NaCa2LaF8 (I4/mmm), (112) surface by r2SCAN -> ionization energy 8.26 eV